Computed values

PBEsol ΔSCF on r2SCAN+rVV10 geometries run on W(110) (clean surface), F atom (bonded to 2 W of the surface; one of 2 alike) of reacted hexafluorobutadiene (split into 3 × F (on W) and C4F3 (on W)), coverage = 0.88/nm2 (remark: its lab check passed, but had no case like this; other products may be lower) finished: F 1s XPS peak position on a Fermi-referenced binding-energy scale calibrated with one measured line = 684.29 eV
B3LYP-D4/C-PCM run on second transition state in the aqueous cleavage of the Zn-O bond of Zn(OH)(H2O)2-OZn(OH)(H2O)2 (a cluster model of an oxide of In, Ga, Zn or Sn, such as IGZO or ITO) by acetic acid, 3 further explicit waters, etchant at 1 mol/L, a path on which the metal first binds the new group; at this point: Zn-O breaks finished: internuclear distance of the scissile Zn–O bond to the leaving group = 2.633 angstrom, abs(ν_imag) = 113 cm-1
r2SCAN+rVV10 run on hydroxylated β-Ga2O3(010), with 5.8 terminal OH and 5.8 bridging OH per nm², reaction O-H* + GaMe3 → O-GaMe2* + CH4 (first ligand exchange), 1.37 nm² cell finished: ΔZPE‡ (transition state minus adsorbed state) = -0.12 eV, ΔE_ZPE of the TS with respect to the separated reactants = -0.03 eV, zero-point correction to E_ads before reaction = 0.09 eV, ΔE_ZPE of the overall reaction, from separated reactants to separated products = 0.04 eV
LAK ΔSCF on r2SCAN geometries run on InGaZnO₄ quenched into the amorphous state at 3 K ps⁻¹, O atom (neighbours Zn at 1.95 Å (which has 4 O), Ga at 1.97 Å (4 O), Zn at 2.02 Å (4 O), Zn at 2.18 Å (5 O)), defect-free, melt-quenched sample 2 (remark: not checked against measurements; a learned potential made the glass) finished: O 1s BE shift vs. mean O BE of the defect-free film = 0.31 eV
HSE06 run on wurtzite Al₀.₇₅Sc₀.₂₅N:C,O (2.08% C and 2.08% O on an anion-site basis), zero stress, one Al₃₆Sc₁₂CN₄₆O special quasirandom structure (SQS), single-domain (remark: not checked against measurements) finished: C11 = 334 GPa, C12 = 152 GPa, C13 = 128 GPa, C33 = 239 GPa, C44 = 110 GPa
BEEF-vdW on rescaled rev-vdW-DF2 geometries run on substitutional B at the Ru site 4.2 Å below the Al/Ru-terminated RuAl(110) surface, B moves off-site on relaxation (remark: the same calculation in rev-vdW-DF2 missed its lab check on pure metals) finished: substitution energy of B for Ru (B referenced to gas-phase BH₃ minus 3/2 H₂, Ru to solid Ru) = 1.43 eV
LAK + Landauer transport run on the Ti-terminated rock-salt TiN(111) / fcc Ir(111) junction, listed from the bottom up, matched at 13:16 surface cells, strained by up to 0.4%, each crystal's close-packed rows turned from the last one's by 14° (remark: the same calculation in r2SCAN missed its lab check on sharp joins of pure metals; an idealized interface) finished: resistance–area product (RA) = 0.877 fΩ m², mean electron reflection coefficient for incidence from the bottom TiN layer = 50.5 %, ⟨R⟩ for electrons impinging from the top Ir lead = 64.6 %, Landauer conductance divided by cross-sectional area = 0.6564 ×10¹⁵ S/m²
transition-state theory on optB88-vdW//r2SCAN+rVV10 run on bare Ru(0001), RuO4 adsorbed on a full inhibitor layer of isopropanol (bound by iPrOH → C3H7O* + ½ H2; 3.8 per nm²), 1.57 nm² cell (remark: not checked against measurements; the inhibitors move aside, over an unknown barrier; with estimated vibrations) finished: activation energy for molecular desorption from the Arrhenius equation at 250 °C = 4.12 eV, lg(k_des/s⁻¹), molecular desorption, T = 150 °C = -31.9, lg(k_des/s⁻¹), molecular desorption, T = 250 °C = -22.5, lg(k_des/s⁻¹), molecular desorption, T = 350 °C = -16.1
r2SCAN run on amorphous In-Ga-Zn-O (In:Ga:Zn = 1:1:4), O atom (of a hydroxyl; neighbours Zn at 1.96 Å (which has 4 O), Zn at 1.99 Å (5 O), In at 2.21 Å (4 O); H at 0.979 Å; 0.98 Å from the defect) at interstitial H (charge -1; as a hydroxyl; nearest metals Zn at 2.4 Å, Zn at 2.6 Å, Zn at 2.6 Å, Ga at 2.7 Å and In at 2.7 Å) (remark: not checked against measurements; a learned potential made the glass; the structure isn't a minimum in HSE06; it may ionize in a larger cell; metals trap two of the electrons, and in HSE06 such forms are almost never as stable as charge +1; without the cell's charged background, about 0.2 eV higher per unit of positive charge; with the core hole its sign may differ) finished: initial-state O 1s core-level binding energy shift relative to the O average in the defect-free film = 0.18 eV, O 1s binding energy shift in the initial-state approximation, relative to the same atom without the defect = 0.39 eV
r2SCAN+rVV10 run on w-AlN(0001) parallel-plate capacitor (NbN(110) plates, shorted, V = 0), 8 cation planes thick, rock-salt NbN strained to fit the film, abrupt single-domain model, at the interface that the polarization points toward (remark: not checked against measurements) finished: N_contacts/A for N(film)–Nb(electrode) = 2.4 per nm², shortest contact distance between film N and electrode Nb atoms = 2.76 angstrom, mean interfacial bond length between film N and electrode Nb = 2.77 angstrom
RPBE run on Mn3 cluster adsorbed on clean TiN(100), lowest-energy isomer identified, without surface reaction (remark: the same calculation in r2SCAN+rVV10 missed its lab check) finished: energy gain per atom on clustering of isolated adatoms (positive if clustering is favourable) = 0.68 eV, binding energy of one atom to the rest of the adsorbed cluster, relative to an isolated adatom (positive if bound) = 1.09 eV, binding energy per atom relative to free atoms (positive = bound) = 1.70 eV
optB88-vdW//rev-vdW-DF2 run on reaction Sc(MeCp)3(g) + 3 Al(CH3CH(CH2)CH3)3(g) → Al3Sc(s) + 3 cyclo[C(CH2)CHCHCHCH](g) + 9 CH3C(CH2)CH3(g) + 6 H2(g) (remark: this method missed its lab check, putting depositions too far uphill) finished: reaction energy (electronic) = 12.05 eV, reaction free energy at 200 °C with each gas at 1 bar = 0.52 eV, reaction free energy at 300 °C with each gas at 1 bar = -1.50 eV, reaction free energy at 400 °C with each gas at 1 bar = -3.54 eV
ωB97M-V//ωB97X-D3(BJ) run on gas-phase dissociation ZnMeI⁺ → ZnMe⁺ + I (remark: not checked against measurements) finished: energy change on dissociation at 0 K = 1.41 eV
rev-vdW-DF2 run on adsorbed SiH₃SiH₂SiH₂ on the Ni/Si-terminated (111) surface of NiSi at a cyclopentadienyl precoverage of 1.9 nm⁻², supercell area of 1.54 nm² finished: sum of net atomic Bader charges over the adsorbate = -0.12 e, change in surface work function after adsorption = 0.34 eV, maximum harmonic vibrational wavenumber of the adsorbate = 2139 cm-1
ωB97M-V//ωB97X-D3(BJ) run on gas-phase dissociation GeMeBr2⁺ → GeMeBr + Br⁺ (remark: not checked against measurements) finished: energy change on dissociation at 0 K = 6.17 eV
r2SCAN+rVV10 run on OH-terminated SiO₂(101) (α-cristobalite, single silanols, 4.9 OH nm⁻²), etch step (*O)SnF3 + HCl(g) → *OH + SnClF3(g) (HCl breaking the last Sn-O back bond; once the site has reacted with 2 HF; Sn in place of the reacting Si atom; the site also has a dative bond to *OH), cell area 1.63 nm² finished: ΔZPE for reactant adsorption = 0.05 eV, ZPE contribution to the overall reaction energy (reactants and products both separated) = 0.08 eV
HSE06 ΔSCF on r2SCAN+rVV10 geometries run on hydroxylated monoclinic HfO2(-111), with 2.3 terminal OH and 2.3 bridging OH per nm², O atom (in C9H17HfN2O3; bonded to O and C) of the adsorbed product of the step O-Hf(C5H5)(NMe2)2* + O3 → O-Hf(C5H5)(NMe2)(NMeCH2-OOOH)* (earlier: HfCp(NMe2)3 binds at O-H and loses NMe2 as HNMe2), coverage 0.76 per nm² (remark: its lab check passed, but had no case like this; the product may have lower forms; less sure, as electrons probably drifted into a level that the hole pulls down) finished: O 1s XPS binding energy referred to the vacuum level of the surface before adsorption and calibrated to a single measured peak = 538.84 eV, O 1s binding energy shift relative to the substrate peak = 3.64 eV
HSE06 (relaxed in HSE06) run on interstitial H in amorphous In-Ga oxide (In:Ga = 1:5), Fermi level at the conduction band minimum, against ½H2 (remark: a learned potential made the glass; not checked against measurements; some of its traps are shallow in r2SCAN, and may ionise in a larger cell) finished: σ(E_f) over sites, q = -1 = 0.36 eV
ωB97M-V//r2SCAN+rVV10 run on Si(100)(2×1)-H, one H atop each dimer atom, etch step (*Si)2(*SiH)SiF + HF(g) + H2O(g) → (*Si)(*SiH)SiF2 + *SiH + H2O(g) (HF breaking the Si-Si back bond, with H2O as the proton's relay), 1.18 nm² supercell (remark: not checked against measurements) finished: co-adsorption energy of both molecules before reaction (negative if bound) = -0.86 eV, ΔE_rxn (separated reactants → separated products) = -0.89 eV, energy of the adsorbed product state with respect to the separated reactants = -1.28 eV, ΔE_des of the gaseous product = 0.39 eV
transition-state theory with Eckart tunneling on ωB97M-V//ωB97X-D3(BJ) run on the gas-phase reaction C6H5NH2 + cyclo[OSiH2OSiH2] → C6H5NHSiH2OSiH2OH, second reactant: a molecular model of a siloxane ring of two Si; surface modeled: silica (remark: not checked against measurements) finished: common logarithm of the limiting high-pressure reaction probability per collision at 100 °C = -11.7, common logarithm of the limiting high-pressure reaction probability per collision at 200 °C = -10.4, common logarithm of the limiting high-pressure reaction probability per collision at 300 °C = -9.7, common logarithm of the limiting high-pressure reaction probability per collision at 400 °C = -9.1
r2SCAN+rVV10 run on silicon-doped monoclinic ZrO₂, S.G. P21/c, 6.25% cation-site doping, 1.56% of O sites vacant and uncompensated, zero external stress, random alloy modelled by one Zr₃₀Si₂O₆₃ SQS finished: mass per unit volume = 5.636 g/cm^3, ω_eff of the polar phonons = 353 cm-1
B3LYP-D4/C-PCM run on second reaction intermediate (IM2) in the aqueous-phase Si–O scission of the SiO₂ model cluster Si(OSiH₃)(OH)F-OSiH₃ by HF, 3 further explicit waters, etchant at 1 mol/L, associative path; at this point: adduct finished: internuclear distance of the scissile Si–O bond to the leaving group = 1.865 angstrom
ωB97X-D3(BJ) run on the transition state of the gas-phase reaction CoCp2 + Si(NH2)4 → Co(NHSi(NH2)3)Cp + CpH, doublet path; second reactant: a molecular model of an amino group; surface modeled: silicon nitride (remark: another of the model's groups binds in the highest saddle, which may lie too low) finished: length of the developing hydrogen–carbon bond = 1.35 angstrom, Mayer bond index for the forming H-C bond = 0.58
r2SCAN run on Cd-doped zinc-blende ZnO (33.3% of cations replaced), zero external stress, random alloy modelled by one Zn₃₂Cd₁₆O₄₈ SQS (remark: not checked against measurements) finished: ΔE relative to wurtzite = 16.8 meV per formula unit
r2SCAN run on Cu (Fm-3m, #225), (111) cleavage with Re replacing Cu atoms at the fracture plane, Γ_Re = 4.52 nm⁻² (1 per 4 primitive 2D cells), cell charge q = 0, cleavage between atomic planes spaced by 2.06 Å, pre-cleavage state with Re in the host finished: Re Bader charge = -0.03 e, d_min(Re-Cu) = 2.527 angstrom, length increase ΔL perpendicular to the sheet = 0.11 angstrom
RPBE//rev-vdW-DF2 run on NO-covered Si-terminated TiSi(210) surface (cell axes b < c < a), supercell area of 0.97 nm² (remark: not checked against measurements; the surface itself rearranges; at best metastable in rev-vdW-DF2) finished: adsorption energy per adsorbate averaged over the adlayer, 12.3 per square nanometre, negative if bound = -1.28 eV
LC-ωPBE-D3(BJ)/SMD//B3LYP-D4 run on Si(OH)-Si + OH⁻ reaction in water (Si-Si dimer bond cleavage, H-capped nine-atom Si(100) cage model of silicon), 3 extra explicit H2O, [etchant] = 1 M, direct route, no adduct (remark: this method missed its lab check; a lower path may exist) finished: Gibbs free energy of activation ΔG‡ at 25 °C for the greatest climb from the reactants or any previously reached minimum = 69.9 kJ/mol, log10(k_Eyring/s⁻¹) per bond at 25 °C with 1 mol/L etchant = 0.5
PBE0-D3(BJ)/SMD//B3LYP-D4 run on cleavage of the Si–Si bond in the Si cluster model Si(SiH₃)₂(OH)-SiH₃ by HF in water, extra explicit waters: 2, etchant: 1 M, mechanism: associative, path: alternative to the lowest found (remark: this method missed its lab check) finished: Gibbs free energy of activation ΔG‡ at 25 °C for the greatest climb from the reactants or any previously reached minimum = 112.5 kJ/mol
HSE06-D3//r2SCAN+rVV10 run on pyrrole adsorbed on 4H-SiC(0001), with one OH on each top Si atom, coverage 1.02 per nm², intact (remark: not checked against measurements; an idealized termination) finished: E_ads (negative for stable adsorption) = -0.45 eV
binary-encounter-Bethe (BEB) theory on Hartree-Fock orbitals with an ωB97M-V threshold run on gaseous H2CN, name: methaniminyl radical (remark: not checked against measurements) finished: total electron ionization cross section at 100 eV = 3.94 Å², total electron ionization cross section at 200 eV = 3.23 Å², total electron ionization cross section at 500 eV = 1.94 Å², total electron ionization cross section at 1000 eV = 1.18 Å²
transition-state theory with Eckart tunneling on ωB97M-V//ωB97X-D3(BJ) run on gas-phase reaction HF + SiH3OSiOSiH3 → SiHF(OSiH3)2, second reactant: a molecular model of a twofold Si, which is a silylene; surface modeled: silica (remark: not checked against measurements) finished: common logarithm of the limiting high-pressure reaction probability per collision at 100 °C = -12.4, common logarithm of the limiting high-pressure reaction probability per collision at 200 °C = -10.7, common logarithm of the limiting high-pressure reaction probability per collision at 300 °C = -9.5, common logarithm of the limiting high-pressure reaction probability per collision at 400 °C = -8.7
HSE06 on r2SCAN+rVV10 geometries run on o-HfO₂:Zr (Pca2₁, 25% of cations) with the dopants filling successive neighbouring cation planes stacked along [010], zero stress, Hf₂₄Zr₈O₆₄ supercell, homogeneous polarization switching via the tetragonal phase (remark: not checked against measurements) finished: polarization reversal barrier = 70.1 meV per formula unit